First-principles data

formula & symmetry & theory & average Bader charge of La [e] & average Bader charge of Y [e] & average Bader charge of O [e] \\
\hline
La5Y3O12 & I212121 & r2SCAN & 2.09 & 2.22 & -1.43 \\